Calculated properties

Task: estimate the TASK result for an O vacancy with added H near the interface of monoclinic HfO2(001) on amorphous SiO2 (0.6 Å into the amorphous SiO2 from interface 1) (remark: one site in one model; the passivant doesn't stay bonded at the defect; a nearby site is lower; a lower state of another sort isn't counted; includes a wider rearrangement of the stack; the same calculation in HSE06 missed its lab check).
Answer: defect level (+3/+1) measured from the valence band edge of monoclinic HfO2 2.49 eV